DFT results

r²SCAN gives Li3Pd2H3 (Pmmm) a volume of 10 Å³ per atom.
r²SCAN predicts that Co2As2O7 (P2_1/c) has a formation energy per atom of -1.3 eV per atom.
r²SCAN gives Mg3BiN (Pm-3m) a net spin moment of 0.0 μB per atom.
vdW-DF-cx gives the (01-12) face of As3Se2 (R-3m) a WF of 4.8 eV.
r2SCAN+U gives Cu2NiTi3O8 (P4332) a shear modulus μ of 62 GPa and an elastic modulus (E) of 167 GPa.
r2SCAN+rVV10 predicts that the (110) face of BeAs2O6 (C2/c) (against: GaAs) has a semilocal ionisation potential IP = E_vac − E_V of 9.81 eV and a CBM depth below vacuum (semi-local functional) of 5.98 eV.
r2SCAN+rVV10 gives CsAgTe (Cmcm) a net spin moment of 0.0 μB per atom.
HSE gives AgMg2GaS4 (I-42m) a calculated smallest direct gap of 3.33 eV and a calculated E_gap with SO coupling of 3.25 eV.
r²SCAN predicts that B2 TaW has an incompressibility of 257 GPa.
r2SCAN+rVV10 predicts that RbC8Te (C2/m) has an incompressibility of 67 GPa.
r²SCAN gives Lu3NbO7 (P1) a volume of 12 Å³ per atom.
r2SCAN+rVV10 gives SrTh3RuS3 (Pm-3m) a formation energy per atom of -1.7 eV per atom.
HSE predicts that Bi2Al4O9 (Pbam) has a smallest HSE06 direct gap between the first and second conduction bands near the band edge (up to 5 eV) of 0.56 eV.
r²SCAN gives CoRh4Ge2 (P4/mmm) a shear modulus μ of 87 GPa and an elastic modulus (E) of 230 GPa.
GGA-PBEsol predicts that Ba3In2Sn2Br2 (P6_3/mmc) has a volume of 34 Å³ per atom.
r²SCAN gives the (001) face of Cu55Au4Si7 (P-1) a surface energy γ of 1.1 J/m2.